When a Ni-for-C substitution (Ni_C) in 4H-silicon carbide [No. 186] (4H polytype, C k site, charge state +2, off-site Ni resembling an interstitial-vacancy pair, free-carrier scattering neglected, defect concentration 1×10²⁰ cm⁻³, directionally averaged) is calculated with r2SCAN + T-matrix and Boltzmann transport (remark: this method missed its lab check on dopants that give free carriers; the defect's scattering is probably a little low), the κ_L (300 K, boundary MFP 20 nm) is 22.2 W/m-K, the κ_L (300 K, boundary MFP 100 nm) is 41.4 W/m-K and the κ_L (300 K, boundary MFP 1000 nm) is 63.5 W/m-K.